Calculated properties

## AgI₂ [P-1]
r²SCAN+rVV10 results
hole mass (at 30° from [111]): 0.16 m_e
hole mass (at 11° from [1−11]): 1.8 m_e
hole mass (at 21° from [1−1−1]): 2.2 m_e

## RbKUBr₆ [P-31c]
r²SCAN+U results
volume: 42.7 Å³ per atom

## SrPtIn [P-62m]
r2SCAN meta-GGA results
mean Bader basin volume (Sr): 18.3 Å³
mean Bader basin volume (Pt): 31.0 Å³
mean Bader basin volume (In): 23.9 Å³

## Sr2Ag4Sn3Bi [P-4m2]
r2SCAN meta-GGA results
absorption of a small sphere in water (400 to 700 nm): 22 μm²/μm³
absorption of a small sphere in water (700 to 1350 nm): 6.8 μm²/μm³

## Ni2AuZn8 [C2/m]
r2SCAN meta-GGA results
elastic constant (C44): 62.8 GPa
elastic constant (C55): 30.5 GPa
elastic constant (C66): 64.8 GPa
elastic constant (C15): -16.8 GPa
elastic constant (C25): 17.0 GPa
elastic constant (C35): 8.3 GPa

## ScZr₂Pd₉ [P4/mmm]
r2SCAN meta-GGA results
permittivity at 633 nm (ε1): 34
permittivity at 633 nm (ε2): 39

## La₈MgZn₂ [C2/m]
r2SCAN meta-GGA results
reflectance (450 nm): 67 %
reflectance (550 nm): 69 %
reflectance (633 nm): 69 %
reflectance (650 nm): 68 %

## TlAuCl2F2 [C2/c]
HSE06 hybrid DFT results
calculated band gap: 2.49 eV

## CaAc₂H₈ [Immm]
HSE06 hybrid DFT results
calculated least direct gap: 3.47 eV
calculated band gap with spin-orbit coupling: 2.39 eV
calculated least direct gap with spin-orbit coupling: 3.47 eV

## K4NpO5 [P-1]
r2SCAN meta-GGA results
volume: 17.7 Å³ per atom

## Mg₂Pd₃Sb₂ [R3m]
r2SCAN meta-GGA results
unscreened plasma energy of free electrons: 5.25 eV
least unscreened plasma energy over polarisations: 5.17 eV
lowest plasmon: 14.79 eV
sunlight absorbed by an opaque piece: 44 %
daylight through a 10 nm film: 44 %
width of hyperbolic range: 0.00 eV

## Cu₂U₃O₈(CO₃)₂(OH)₂·4H₂O [P-1]
r²SCAN+U+rVV10 results
Curie Weiss temperature: 0.67 K